DFT results

rev-vdW-DF2 run on Ti(cyclo[CCHCHCHCH])(N(CH3)2)3 adsorbed on N/Ti-terminated TiN(100) finished: internal Ti-C bond length of the adsorbate = 2.11 Å, r_max(C–C), adsorbate-internal bonds = 1.45 Å